| compound | case | method | remark | O 1s core-level binding energy (CLBE, from the surface's pre-adsorption vacuum level, aligned to one measured peak) [eV] | O 1s CLS relative to the substrate component [eV] |
|---|---|---|---|---|---|
| low-cristobalite SiO2 (101) facet terminated by single silanols at 4.9/nm² | O atom (in C4H11HfO3; bonded to H and Hf; accepting an H bond from O) of the adsorbed product of the step O-Hf(OEt)3* + H2O → O-Hf(OH)(OEt)2* + EtOH (earlier: Hf(OEt)4 monomer binds at O-H and loses OEt as EtOH), coverage 0.61 per nm² | HSE06 ΔSCF on r²SCAN+rVV10 geometries | its lab check passed, but had no case like this; the product may have lower forms | 537.62 | -0.34 |
| hydroxylated alpha-phase Al2O3 (0001) with 15.3 × 10¹⁴ bridging OH groups per cm² | surface O atom (bonded to 2 Al, and to Ru of the adsorbate; accepting an H bond from O; 0.1 Å below the adsorbate-free surface's top heavy atom) beside the adsorbed product of the step O-H* + Ru(EtCp)2 → O-Ru(EtCp)* + EtCpH, coverage 0.73 per nm² | HSE06 ΔSCF on r²SCAN+rVV10 geometries | its lab check passed, but had no case like this; the product may have lower forms | 532.82 | -1.33 |